O12Ru2Sr6Ti in C2/m / DFT (r2SCAN) / rms displacement along one axis at 298 K (Sr): 0.079 Å / rms displacement along one axis at 298 K (Ti): 0.063 Å / rms displacement along one axis at 298 K (Ru): 0.052 Å / rms displacement along one axis at 298 K (O): 0.088 Å
HgK4P2 in R-3m / r²SCAN+rVV10 / rms displacement along one axis at 298 K (K): 0.171 Å / rms displacement along one axis at 298 K (Hg): 0.140 Å / rms displacement along one axis at 298 K (P): 0.144 Å
vysotskite (palladium monosulfide) / DFT (r2SCAN) / rms displacement along one axis at 298 K (Pd): 0.077 Å / rms displacement along one axis at 298 K (S): 0.076 Å
NiSiV in Pnma / DFT (r2SCAN) / rms displacement along one axis at 298 K (V): 0.065 Å / rms displacement along one axis at 298 K (Ni): 0.061 Å / rms displacement along one axis at 298 K (Si): 0.063 Å
K2CuNbSe4 in Fddd / r²SCAN+rVV10 / rms displacement along one axis at 298 K (K): 0.172 Å / rms displacement along one axis at 298 K (Cu): 0.149 Å / rms displacement along one axis at 298 K (Nb): 0.113 Å / rms displacement along one axis at 298 K (Se): 0.147 Å
calcium indium oxide in Pnma / DFT (r2SCAN) / rms displacement along one axis at 298 K (Ca): 0.083 Å / rms displacement along one axis at 298 K (In): 0.063 Å / rms displacement along one axis at 298 K (O): 0.081 Å
H4PtRb2 in P42/mnm / DFT (r2SCAN) / rms displacement along one axis at 298 K (Rb): 0.170 Å / rms displacement along one axis at 298 K (Pt): 0.145 Å / rms displacement along one axis at 298 K (H): 0.216 Å
CuK5O2Po in P4/mmm / r²SCAN+rVV10 / rms displacement along one axis at 298 K (K): 0.152 Å / rms displacement along one axis at 298 K (Cu): 0.116 Å / rms displacement along one axis at 298 K (Po): 0.134 Å / rms displacement along one axis at 298 K (O): 0.130 Å
CaNi2O6Te in R3 / r²SCAN+U / rms displacement along one axis at 298 K (Ca): 0.076 Å / rms displacement along one axis at 298 K (Ni): 0.069 Å / rms displacement along one axis at 298 K (Te): 0.054 Å / rms displacement along one axis at 298 K (O): 0.076 Å
BaCu2Se2 in I4/mmm / DFT (r2SCAN) / rms displacement along one axis at 298 K (Ba): 0.125 Å / rms displacement along one axis at 298 K (Cu): 0.161 Å / rms displacement along one axis at 298 K (Se): 0.111 Å
Cr4CuMnSe8 in F-43m / DFT (r2SCAN) / rms displacement along one axis at 298 K (Cu): 0.105 Å / rms displacement along one axis at 298 K (Mn): 0.096 Å / rms displacement along one axis at 298 K (Cr): 0.088 Å / rms displacement along one axis at 298 K (Se): 0.089 Å
potassium lead chloride in P21/c / r²SCAN+rVV10 / rms displacement along one axis at 298 K (K): 0.167 Å / rms displacement along one axis at 298 K (Pb): 0.136 Å / rms displacement along one axis at 298 K (Cl): 0.145 Å
CaCrF6Li in P-31c / r²SCAN+U / rms displacement along one axis at 298 K (Li): 0.122 Å / rms displacement along one axis at 298 K (Ca): 0.089 Å / rms displacement along one axis at 298 K (Cr): 0.081 Å / rms displacement along one axis at 298 K (F): 0.112 Å
BaCaSi in Pnma / DFT (r2SCAN) / rms displacement along one axis at 298 K (Ba): 0.127 Å / rms displacement along one axis at 298 K (Ca): 0.114 Å / rms displacement along one axis at 298 K (Si): 0.110 Å
Pd2Se3 in Cmcm / r²SCAN+rVV10 / rms displacement along one axis at 298 K (Pd): 0.114 Å / rms displacement along one axis at 298 K (Se): 0.119 Å
D88 Si3Zr5 / DFT (r2SCAN) / rms displacement along one axis at 298 K (Zr): 0.064 Å / rms displacement along one axis at 298 K (Si): 0.072 Å
BCr3O6 in Pnma / r²SCAN+U / rms displacement along one axis at 298 K (Cr): 0.052 Å / rms displacement along one axis at 298 K (B): 0.059 Å / rms displacement along one axis at 298 K (O): 0.062 Å
NiAs-type BaO in P63/mmc / DFT (r2SCAN) / rms displacement along one axis at 298 K (Ba): 0.090 Å / rms displacement along one axis at 298 K (O): 0.113 Å
Rb3Mn2Br2Cl5 in I4/mmm / r²SCAN+U+rVV10 / rms displacement along one axis at 298 K (Rb): 0.157 Å / rms displacement along one axis at 298 K (Mn): 0.112 Å / rms displacement along one axis at 298 K (Br): 0.153 Å / rms displacement along one axis at 298 K (Cl): 0.147 Å
B2Gd2GeO8 in Pbcn / DFT (r2SCAN) / rms displacement along one axis at 298 K (Gd): 0.067 Å / rms displacement along one axis at 298 K (Ge): 0.063 Å / rms displacement along one axis at 298 K (B): 0.065 Å / rms displacement along one axis at 298 K (O): 0.077 Å
Ba3N4O9Si6 in P3 / DFT (r2SCAN) / rms displacement along one axis at 298 K (Ba): 0.088 Å / rms displacement along one axis at 298 K (Si): 0.065 Å / rms displacement along one axis at 298 K (O): 0.093 Å / rms displacement along one axis at 298 K (N): 0.078 Å
B3Nb2 in Cmcm / DFT (r2SCAN) / rms displacement along one axis at 298 K (Nb): 0.045 Å / rms displacement along one axis at 298 K (B): 0.060 Å
Ba5TeS4 in C2/m / r²SCAN+rVV10 / rms displacement along one axis at 298 K (Ba): 0.103 Å / rms displacement along one axis at 298 K (Te): 0.103 Å / rms displacement along one axis at 298 K (S): 0.108 Å
CrO3V in R-3 / r²SCAN+U / rms displacement along one axis at 298 K (Cr): 0.053 Å / rms displacement along one axis at 298 K (V): 0.055 Å / rms displacement along one axis at 298 K (O): 0.065 Å